Task: estimate the optB88-vdW result for InGe$_6$Te$_8$ (space group No. 148).
Answer: density 5.65 g/cm³, energy above competing phases 95 meV/atom and states at Fermi level 0.43 per eV per atom

Task: estimate the r²SCAN result for CaPtZn2 (space group Cmcm).
Answer: density 8.05 g/cm³, energy above competing phases 26 meV/atom, cohesive energy 3.33 eV/atom and states at Fermi level 0.50 per eV per atom

Q: What does r²SCAN give for La$_{15}$Ni$_{20}$P$_{20}$O$_{10}$F (space group No. 79) (ISPIN = 1)?
A: The density is 6.29 g/cm³, the cohesive energy is 5.50 eV/atom and the states at Fermi level is 0.407 per eV per atom.

Task: estimate the r²SCAN result for YHf3N4 (space group Pm-3m).
Answer: density 11.56 g/cm³, energy above competing phases 92 meV/atom, cohesive energy 7.15 eV/atom and states at Fermi level 0.25 per eV per atom

Task: estimate the r²SCAN result for Rh2CuZn3 (space group Cmmm).
Answer: density 9.86 g/cm³, energy above competing phases -2 meV/atom, cohesive energy 3.60 eV/atom and states at Fermi level 0.17 per eV per atom

Task: estimate the r²SCAN result for TiWTc$_2$ (space group No. 225).
Answer: density 11.91 g/cm³, energy above competing phases -130 meV/atom, cohesive energy 6.75 eV/atom and states at Fermi level 0.26 per eV per atom

Q: What does r²SCAN give for BaGeSi$_3$O$_9$ (space group No. 188)?
A: The density is 4.03 g/cm³, the energy above competing phases is -17 meV/atom and the cohesive energy is 6.12 eV/atom.

Q: What does r²SCAN give for Li$_4$LaP$_2$ (space group No. 166)?
A: The density is 3.18 g/cm³, the energy above competing phases is 10 meV/atom, the cohesive energy is 3.41 eV/atom and the states at Fermi level is 0.28 per eV per atom.